MgTiO3 (R-3): calculated and measured properties

Lattice thermal conductivity at 300 K
- calculated, Boltzmann equation in PET-MAD, on a structure that the potential relaxed and DFT didn't, by the Boltzmann equation in a learned potential: 12.31 W/(m K)
- experiment: 6.7 W/(m K) (thermal conductivity, ceramic, 298 K, 1.7% porosity)